Compound, System, Theory, Remark, "H(298 K) − ΣH(free reactants, 298 K) [kJ/mol]"
intermediate of the gas-phase ligand exchange Rh(acac)(cod) + AlH(CH3)2 → RhH(cod) + Al(acac)(CH3)2, "singlet, with both the old and the new bonds; acac: acetylacetonate, cod: 1,5-cyclooctadiene", PW6B95-D3(BJ)//ωB97X-D3(BJ), not checked against measurements, -146.7
intermediate of the gas-phase reaction MoH2Cp2 + Si(OCH3)(OSiH3)3 → MoH(OSi(OSiH3)3)Cp2 + CH4, "singlet, whose only reacting bonds are the old Mo-H and the new C-H; second reactant: a molecular model of a methoxy group; surface modeled: silica", PBE0-D3(BJ)//ωB97X-D3(BJ), not checked against measurements, 78.5
intermediate in the gas-phase ligand-exchange reaction GaF3 + SnCl4 → GaClF2 + SnCl3F, "in the singlet state, with the new bonds and those yet to be cleaved", PBE0-D3(BJ)//ωB97X-D3(BJ), not checked against measurements, -71.6
gas-phase adduct of Ta(NH2)3Cl2 with NH3 preceding protonolysis to Ta(NH2)4Cl and HCl, spin-zero state, r²SCAN-D4//ωB97X-D3(BJ), not checked against measurements, -78.0
reactant complex of the gas-phase reaction Mo(MeCp)(CO)(NO) + Si(OH)(OSiH3)3 → MoH(OSi(OSiH3)3)(MeCp)(CO)(NO), singlet; second reactant: a molecular model of a lone silanol; surface modeled: silica, r²SCAN-D4//ωB97X-D3(BJ), not checked against measurements, -170.4
intermediate of the ligand exchange WCl6 + Al(N(CH3)2)3 → W(N(CH3)2)Cl5 + Al(N(CH3)2)2Cl in the gas phase, "in the singlet state, with the new bonds and those yet to be cleaved", PW6B95-D3(BJ)//ωB97X-D3(BJ), not checked against measurements; a run didn't converge, -55.8
the reactant complex of the gas-phase ligand exchange Ru(CH3)Cp(CO)2 + AlCl3 → RuCpCl(CO)2 + Al(CH3)Cl2, singlet, PBE0-D3(BJ)//ωB97X-D3(BJ), not checked against measurements, -67.3
"reactant-side complex (gas-phase oxidative addition, Pt(CH3)2(CO) + Cl2 → Pt(CH3)2Cl2(CO))", spin-zero state, PBE0-D3(BJ)//ωB97X-D3(BJ), not checked against measurements, -46.5